At the PBE+D3 level, AlH3 (Fd-3m, no. 227) shows an isotropic shear modulus μ (Hill approximation) of 33.08 GPa, a polycrystalline Young's modulus (Hill) of 74.89 GPa, a C11 of 70.85 GPa, a C12 of 15.45 GPa and a C44 of 37.25 GPa.
At the Stillinger-Weber (force field) level, Zn3Cd2HgS6 (Pm, no. 6) shows an isotropic shear modulus μ (Hill approximation) of 29.53 GPa, a polycrystalline Young's modulus (Hill) of 78.35 GPa, a max. Γ phonon freq. (computed cell) of 447.7 cm^-1, an alloy formation enthalpy from the Pm parent compounds Cd5HgS6 and Zn5HgS6 of 11.39 meV/atom, a Poisson's ratio (Voigt–Reuss–Hill average) of 0.326 and an aggregate compressional wave velocity V_P of 4.754 km/s.
At the PBE level, Si3Ge5 (P-43m, no. 215) shows an isotropic shear modulus μ (Hill approximation) of 52.55 GPa, a polycrystalline Young's modulus (Hill) of 126.2 GPa, a Poisson's ratio (Voigt–Reuss–Hill average) of 0.201, a calculated Vickers hardness (empirical relation) of 7.935 GPa, an aggregate compressional wave velocity V_P of 5.845 km/s and a transverse wave speed c_T in a polycrystalline solid of 3.576 km/s.
According to GFN1-xTB (tight binding), Ge18SnSi (Cm) has an isotropic shear modulus μ (Hill approximation) of 31.49 GPa, a polycrystalline Young's modulus (Hill) of 82.03 GPa, a max. Γ phonon freq. (computed cell) of 327.5 cm^-1, an alloy formation enthalpy from the R3m parent compounds Ge9Si and Ge9Sn of -6.291 meV/atom, a Poisson's ratio (Voigt–Reuss–Hill average) of 0.302 and a calculated Vickers hardness (empirical relation) of 4.756 GPa.